{"formula": "Hf-Mo-Ru compound Hf2MoRu", "sg": "P4/mmm", "case": "(110) face, thickness t = 9.1 Å", "xc": "PET-OMat-S (machine-learned potential)", "surface energy [J/m2]": 2.07}
{"formula": "AlGa4P3Sb2(010) surface", "sg": "Cm", "case": "thickness t = 4.0 Å", "xc": "HSEsol+SOC", "remark": "doubtful: it includes the strain energy of another functional's geometry", "surface energy [J/m2]": 0.60}
{"formula": "V-W compound V2W", "sg": "P63/mmc", "case": "(10-10) face, thickness t = 8.5 Å", "xc": "MACE-MPA-0 (machine-learned potential)", "surface energy [J/m2]": 2.78}
{"formula": "SnTa4C2P(11-20) surface", "sg": "P-6m2", "case": "thickness t = 4.9 Å", "xc": "HSE06", "remark": "doubtful: it includes the strain energy of another functional's geometry", "surface energy [J/m2]": 2.39}
{"formula": "Ga4InNAs4(11-20) surface", "sg": "R3m", "case": "thickness t = 7.8 Å", "xc": "HSE06", "remark": "doubtful: it includes the strain energy of another functional's geometry", "surface energy [J/m2]": 0.58}
{"formula": "Ba-La-Pt compound BaLa2Pt", "sg": "R-3m", "case": "(11-20) face, thickness t = 4.2 Å", "xc": "HISS", "remark": "doubtful: it includes the strain energy of another functional's geometry", "surface energy [J/m2]": 0.66}
{"formula": "MgHg4Se5", "sg": "I-4m2", "case": "(100) surface, 4.3 Å film", "xc": "AM05", "remark": "doubtful: it includes the strain energy of another functional's geometry", "surface energy [J/m2]": 0.24}
{"formula": "rubidium potassium cadmium phosphide (Rb2K2CdP2)", "sg": "R-3m", "case": "(11-20) face, thickness t = 8.7 Å", "xc": "r2SCAN+D3(BJ)", "surface energy [J/m2]": 0.37}